Computed values

[HSEsol] Y3SbTe2 in Immm, orthorhombic: atomic volume = 28 Å³/atom